* amorphous Al2O3 between TaN(001) electrodes with 4.8 more O per nm², mean line of the regular Ta atoms inside the electrode in a stack: PBEsol on r2SCAN geometries (remark: one small model of the interface; the stack has a lower, rebuilt form) RMS deviation of per-atom initial-state Ta 4f shifts from their mean 0.23 eV